Formula & Symmetry & Case & Functional & Remark & Result \\
\hline
polar orthorhombic (Pca21) HfO2 with La on 12.5% of the cation sites and compensating vacancies on 3.12% of the O sites, with the dopants filling adjacent cation planes in turn, normal to the polar phase's c axis & - & stress-free, Hf28La4O62 cell, uniform polarization reversal through the tetragonal structure & LDA & not checked against measurements; the polar phase is strongly distorted; the tetragonal structure is no minimum here, so the path may pass by others & ferroelectric switching barrier 111.7 meV per formula unit; reaction energy of polarization switching, E$_{final}$ − E$_{initial}$, without dopant rearrangement 96.8 meV per formula unit; P$_{s}$ = ΔP/2 along the c axis 41.2 μC/cm² \\
AlH(N(CH3)2)2 adsorbed on Al/Cu-terminated θ-CuAl2(101) & - & - & detailed balance with unit sticking on optB88-vdW//rev-vdW-DF2 & the same calculation in rev-vdW-DF2 missed its lab check on binding energies & log10 k$_{des}$ (s⁻¹) at 200 °C -5.2; log10 k$_{des}$ (s⁻¹) at 300 °C -1.0; log10 k$_{des}$ (s⁻¹) at 400 °C 2.0 \\
Si$_{2}$H$_{6}$* → SiH$_{3}$SiH$_{2}$* + H* on tetragonal WSi$_{2}$(112), Si-terminated, 4.8 CH$_{3}$ nm⁻² precoverage & - & A = 1.24 nm² & harmonic transition-state theory on optB88-vdW//rev-vdW-DF2 & the same calculation in rev-vdW-DF2 missed its lab check on clean surfaces' barriers; the layer rearranges into a higher form than its reference, and a lower one may exist & log10 k$_{b}$ (s⁻¹ per site, unit coverages) at 300 °C 8.2 \\
interstitial O near the Si(001)/SiO$_{2}$ interface & - & Δz = 0.4 Å into Si from interface 1, 2 Si bonded in the +2 state, 2 Si in the -2 state & r²SCAN & one site in one model; one charge is only metastable; includes a wider rearrangement of the stack; its rebonding leaves an atom further out short of a bond; the defect moves or rebonds away from this site; the same calculation in HSE06 missed its lab check & (0/-1) charge transition level above the Si VBM 2.84 eV; (0/-2) charge transition level above the Si VBM 1.94 eV \\
amorphous GaZnO_x (Ga/Zn = 5/1) & - & Ga atom (bonded to 4 O; 3.21 Å from the defect) at interstitial H (charge -1; as a hydroxyl; nearest metals Ga at 2.3 Å, Ga at 2.4 Å, Ga at 2.6 Å, Ga at 2.7 Å and Zn at 3.1 Å) & r²SCAN & not checked against measurements; a learned potential made the glass; metals trap two of the electrons; without the cell's charged background, about 0.2 eV higher per unit of positive charge; with the core hole its sign may differ & Ga 1s binding energy shift in the initial-state approximation, relative to the Ga mean in the pristine film 0.45 eV; Ga 1s BE shift (initial state only, same atom, defective minus pristine) -0.03 eV \\
exchange reaction NiCl$_{2}$(g) + Ga(CH$_{3}$)$_{3}$(g) → Ni(CH$_{3}$)Cl(g) + Ga(CH$_{3}$)$_{2}$Cl(g) & - & - & collision-limit rate theory on ωB97M-V//ωB97X-D3(BJ) & not checked against measurements; no saddle was found, and the real rate may be far lower; the pair may be trapped as a complex & decadic logarithm of an upper limit on the reaction rate constant in cm³ per molecule per second at 100 °C in the high-pressure limit -9.7; decadic logarithm of an upper limit on the reaction rate constant in cm³ per molecule per second at 200 °C in the high-pressure limit -9.6; decadic logarithm of an upper limit on the reaction rate constant in cm³ per molecule per second at 300 °C in the high-pressure limit -9.5; decadic logarithm of an upper limit on the reaction rate constant in cm³ per molecule per second at 400 °C in the high-pressure limit -9.5 \\
ZrO$_{2}$ glass & - & reaction Zr-O + H2S → Zr-SH + H-O of one molecule with one Zr-O bond, arithmetic mean across 3 typical bonds & PBE0-D3(BJ) on r²SCAN+rVV10 geometries & the same calculation in r2SCAN+rVV10 missed its lab check on reaction energies; a learned potential made the glass; the search is unsure in glasses with a metal; many such bonds gave no path; at some sites the attacked bond doesn't fully break & ΔE$_{r}$ with respect to the isolated gas molecule and the empty glass host (exothermic if < 0) 1.16 eV \\
Si-CH$_{3}$-terminated α-cristobalite SiO$_{2}$(101) at 4.9 groups nm⁻² & - & etch step (*O)3Si(CH3) + HCl(g) → (*O)2SiCl(CH3) + *OH (HCl breaking the Si-O back bond), in-plane cell area of 1.63 nm² & transition-state theory on HSE06-D3(BJ)//r²SCAN+rVV10 with a ωB97M-V cluster correction & r2SCAN+rVV10 missed its lab check on barriers & common logarithm of the rate in s⁻¹ per empty site for crossing the barrier from the gas at 1 Torr and 25 °C -21.8; common logarithm of the rate in s⁻¹ per empty site for crossing the barrier from the gas at 1 Torr and 250 °C -11.5; common logarithm of the rate in s⁻¹ per empty site for crossing the barrier from the gas at 1 Torr and 600 °C -5.9; decadic logarithm of the barrier-crossing rate constant in s⁻¹ from the adsorbed state at 25 °C -17.1; decadic logarithm of the barrier-crossing rate constant in s⁻¹ from the adsorbed state at 250 °C -4.8; decadic logarithm of the barrier-crossing rate constant in s⁻¹ from the adsorbed state at 600 °C 1.8 \\
HfAl$_{3}$ & I4/mmm, tetragonal & suspended 0.77 nm diameter [001]-oriented nanowire, D0₂₂ phase, 24 atoms per 1D cell, Al$_{18}$Hf$_{6}$, 300 K, j ∥ wire axis & RPBE on rescaled r²SCAN geometries & not checked against measurements; partly reconstructed from the ideal cut; functionals differ widely on its moments; its moments gain little, and may vanish with more k-points; very sensitive to the Fermi level & ballistic conductance 2.50 G₀; ballistic conductance per unit cross-sectional area 0.410 ×10¹⁵ S/m²; area-normalized ballistic conductance relative to bulk 0.886; fraction of bulk conductivity at the same constant scattering time 0.335 \\
RuO2 & P42/mnm & rutile-type structure, in shear on (010) along [001], other stresses relaxed & r²SCAN & run without spin, though a magnetic state lies lower at the highest stress & ΔV/V$_{0}$ at shear strain γ = 21% 0.3 %; ΔV/V$_{0}$ at shear strain γ = 24.5% 0.6 % \\
gas-phase dissociative electron attachment e⁻ + As(OH)(OiPr)2 → As(OH)(OiPr)⁻ + OiPr & - & - & B2GP-PLYP-D3(BJ)//ωB97X-D3(BJ) & not checked against measurements & 0 K thermochemical threshold energy 2.66 eV \\
Al4Sb3As & P-43m & interstitial Mn, an ordered alloy & DD-RSH-CAM & a lower state may be missing; spin-orbit coupling matters here, and is left out; a less sure level; may be too deep; less sure for a partly filled d or f shell; this method missed its lab check & charge-state transition level (+/0) referenced to the VBM 1.43 eV; charge-state transition level (+/0) under the CBM 0.04 eV \\
amorphous indium gallium zinc oxide with an atomic ratio of In:Ga:Zn = 5:1:3 & - & O atom (bonded to 3 In; 3.23 Å from the defect) at an O vacancy holding one H (charge +1; as H on metal; the missing O was bonded to 4 In; nearest metals In at 2.0 Å, In at 2.0 Å, In at 2.3 Å, In at 3.6 Å and In at 3.6 Å) & LAK on r²SCAN geometries & such values missed their lab check; a learned potential made the glass & C_Q (e²qQ/h) of ¹⁷O 4.69 MHz \\
amorphous InGaO_x (In/Ga = 2/1) & - & O atom (bonded to 4 In; 2.97 Å from the defect) at an O vacancy holding two H (charge +2; as one H on metal and a hydroxyl; the missing O was bonded to 2 In and 1 Ga; nearest metals Ga at 1.9 Å, In at 2.2 Å, In at 2.2 Å, In at 3.4 Å and In at 3.7 Å) & r²SCAN & not checked against measurements; a learned potential made the glass; without the cell's charged background, about 0.2 eV higher per unit of positive charge; with the core hole its sign may differ & O 1s binding energy shift in the initial-state approximation, relative to the O mean in the pristine film 0.09 eV; O 1s BE shift (initial state only, same atom, defective minus pristine) 0.01 eV \\
elementary step CF$_{3}$C(O)O* → CF$_{2}$C(O)O* + F* on O-covered Ir(111) with 5.8 preadsorbed O atoms per nm² & - & A = 1.03 nm² & RPBE//rev-vdW-DF2 & not checked against measurements & ΔE$_{rxn}$ (species adsorbed separately) 1.23 eV \\
rutile SnO$_{2}$ & P4$_{2}$/mnm, tetragonal & Ga-vacancy pair (Ga$_\text{Sn}$–V$_\text{O}$), charge +2, spin 1/2, about Cs symmetry, nucleus: Sn with 6 O at 2.02 to 2.21 Å, 2.21 Å from the atom with the most spin & r²SCAN on HSE06 geometries & - & Voronoi atomic spin population ρ -0.006 electrons \\
substitutional N at the O site in amorphous InGaZnO$_{4}$ quenched at 270 K/ps & - & charge 0, with N bonded to Ga at 1.89 Å, Ga at 1.95 Å, Zn at 2.08 Å, In at 2.32 Å & r²SCAN & a learned potential made the glass & net atomic charge of that N from Bader analysis -1.25 e \\
clean (110)-oriented GaSb surface & - & reaction Si2H6(g) → SiH3* + SiH3* (dissociative adsorption; SiH3 goes to the Sb atom and SiH3 to the Ga atom) at two bonded surface atoms (bare Ga and bare Sb), surface supercell of 1.58 nm² & transition-state theory on RPBE//r²SCAN+rVV10 & r2SCAN+rVV10 missed its lab check on barriers & lg(r/s⁻¹) per free surface site, gas → TS, 1 Torr, 400 °C -10.6; lg(r/s⁻¹) per free surface site, gas → TS, 1 Torr, 550 °C -8.2; lg(r/s⁻¹) per free surface site, gas → TS, 1 Torr, 700 °C -6.6 \\
Si–O bond scission in aqueous Si(OH)$_{2}$F-OSi(OH)$_{3}$, a molecular model of SiO$_{2}$, by H2O with the aid of HF & - & associative pathway, 3 additional explicit waters, etchant concentration 1 mol/L & ωB97M-V/SMD//B3LYP-D4 & this method missed its lab check & electronic energy of the first saddle point (Si–O bond making with H transfer) relative to the separated-reactant asymptote -22.4 kJ/mol; electronic energy change from the separated reactants to the first intermediate (adduct) -38.2 kJ/mol; second-step (H transfer) transition-state electronic energy relative to the reactants at infinite separation -18.1 kJ/mol; E$_{elec}$ rel. to isolated reactants (2nd intermediate, adduct) -27.9 kJ/mol; relative electronic energy of TS3 (Si-O scission, separated reactants set to zero) -19.7 kJ/mol \\
In$_{2}$O$_{3}$ in the amorphous phase & - & O atom (neighbours In at 2.10 Å (which has 5 O), In at 2.18 Å (5 O), In at 2.19 Å (3 O), In at 2.29 Å (5 O); 2.51 Å from the defect) at an O vacancy holding two H (charge 0; as two H on metals; the missing O was bonded to 4 In; nearest metals In at 2.1 Å, In at 2.2 Å, In at 2.4 Å, In at 2.9 Å and In at 3.9 Å) & r²SCAN ΔSCF & not checked against measurements; a learned potential made the glass & O 1s XPS binding energy shift vs. the mean over O atoms in the defect-free film 0.22 eV \\
P on Ge's site with added H near the interface of pseudomorphic Si0.5Ge0.5 on Si(001) & - & at a depth of 3.5 Å in the Si$_{0.5}$Ge$_{0.5}$ from interface 1 & TASK & one site in one model; one charge is only metastable; the passivant doesn't stay bonded at the defect; the same calculation in HSE06 missed its lab check & (+2/+1) charge transition level above the VBM of Si$_{0.5}$Ge$_{0.5}$ -0.28 eV; (+2/0) charge transition level above the VBM of Si$_{0.5}$Ge$_{0.5}$ -0.34 eV; (+1/0) charge transition level above the VBM of Si$_{0.5}$Ge$_{0.5}$ -0.40 eV \\
clean (111) surface of platinum & - & surface Pt atom (bonded to 9 Pt, and to Ga of the adsorbate; level with the adsorbate-free surface's top heavy atom; one of 3 alike) beside the adsorbed product of the step GaMe3 → GaMe2* + Me*, surface concentration Γ = 0.94 nm⁻² & r²SCAN ΔSCF on r²SCAN+rVV10 geometries & its lab check passed, but had no case like this; the program warned about the relaxation's electronic state; the product may have lower forms & Pt 4f7/2 core-level binding energy (CLBE, Fermi-level reference, aligned to one measured peak) 70.90 eV; Pt 4f7/2 core-level shift with respect to the substrate line -0.17 eV; Pt 4f7/2 core-level shift excluding final-state screening, relative to the same line of the substrate -0.38 eV; Pt 4f7/2 final-state shift vs. the substrate line 0.21 eV \\
amorphous InGaO_x (In/Ga = 1/1) & - & O atom (bonded to 3 In and 1 Ga; 3.18 Å from the defect) at an O vacancy (charge 0; the missing O was bonded to 2 In and 1 Ga; nearest metals Ga at 1.6 Å, In at 2.0 Å, In at 2.3 Å, In at 3.6 Å and In at 3.7 Å) & r²SCAN & not checked against measurements; a learned potential made the glass; with the core hole its sign may differ & O 1s binding energy shift in the initial-state approximation, relative to the O mean in the pristine film 0.69 eV; O 1s BE shift (initial state only, same atom, defective minus pristine) 0.07 eV \\
vacant O site near the amorphous SiO$_{2}$/monolayer MoS$_{2}$ interface & - & a-SiO$_{2}$ side, 3.2 Å from interface 2, site with 2 Si nearest neighbors & HSE06+D3(BJ) & one site in one model; one charge is only metastable; not converged with the cell's size; this method missed its lab check & ε(+2/0) − E$_{VBM}$, a-SiO$_{2}$ 2.18 eV; depth of the (+2/0) defect level below the conduction band edge of amorphous SiO$_{2}$ 5.29 eV \\
additional F atom in a-TaN & - & single cell, bottleneck of the minimum-barrier percolating pathway, d(Ta) = 2.10, 2.10, 2.20, 2.32 Å, no zero-point correction & r²SCAN & not checked against measurements; a most stable site has a host atom moved to another place, and a lower one may have been missed; an unconverged hop may be higher; for H in metallic glasses such barriers are mostly above the measured ones; a learned potential made the glass & energy barrier to diffusion E$_{diff}$ 3.24 eV \\
monoclinic HfO$_{2}$ & P2$_{1}$/c, monoclinic & F-Ti pair (F$_\text{O}$–Ti$_\text{Hf}$), O site in a shell of 3 Hf, mean radius 2.08 Å, charge states 0 and -1 with net moments of 1 μB and 2 μB respectively & DD-r²SCAN & - & charge-state transition level (0/-) referenced to the VBM 5.28 eV; charge-state transition level (0/-) under the CBM 1.30 eV \\
GaP & F$\bar{4}$3m, cubic & primary knock-on phosphorus atom, one 14.3 eV recoil event along [0.75 0.4 1] in a 144-atom cell at 0 K, 4-fold coordinated by Ga, launched 54° from the vector to a bonded neighbour, initial line of flight passing 1.3 Å from the P atom 3.6 Å ahead & HSE06 on r²SCAN geometries & not checked against measurements & trajectory maximum of E$_{pot}$ − E$_{pot}$(perfect crystal) 12.51 eV \\
the reaction Si2Cl6* → 2 SiCl3* on Co/Si-terminated CoSi(100) precovered with 3.4 CO per nm² & - & 1.17 nm² cell & harmonic transition-state theory on RPBE//rev-vdW-DF2 & any barrier to entering the layer is left out; only an estimate, as no saddle converged; may be too fast, as any rise to the separated fragments isn't counted & log10 γ (reaction probability per gas-phase collision with the surface, no blocking by the layer, 300 °C) -25.2 \\
transition state of the gas-phase protolysis SiH(N(CH3)2)3 + N2H4 → Si(N(CH3)2)3(NHNH2) + H2 & - & on the singlet potential energy surface & ωB97X-D3(BJ) & - & d(H–H) of the forming bond 1.15 Å; Mayer bond-order index for the developing H-H bond 0.41 \\
clean AlN(10-10) & - & reaction C3H8(g) → CH(CH3)2* + H* (dissociative adsorption; CH(CH3)2 goes to the Al atom and H to the N atom) at two bonded surface atoms (bare Al and bare N), 1.23 nm² cell & ωB97M-V//r²SCAN+rVV10 & not checked against measurements & E$_{ads}$ before reaction (negative = bound) -0.64 eV; ΔE$_{rxn}$ from the separated reactants to the product -1.67 eV \\
AlRu & Pm$\bar{3}$m, cubic & K in solid solution, element-rich limits at μ$_{i}$ = μ$_{i}$(pure element) or where a vacancy formation energy reaches zero, other compounds neglected & r²SCAN & this method missed its lab check; this route is in doubt & equilibrium activation energy for diffusion by the Al vacancy mechanism, relative to its most stable site (Ru-rich limit) 5.42 eV; equilibrium activation energy for diffusion by the Al vacancy mechanism, relative to its most stable site (Al-rich limit) 9.69 eV \\
Ni(tmeda) adsorbed on Ni/Si-terminated NiSi(010) (axes b < a < c) & - & tmeda: tetramethylethylenediamine & rev-vdW-DF2 & - & Bader charge on the adsorbate (net) -0.11 e; adsorbate-induced work function change, one adsorbate per 1.16 nm² -1.83 eV; largest harmonic frequency of the adsorbed species 3048 1/cm \\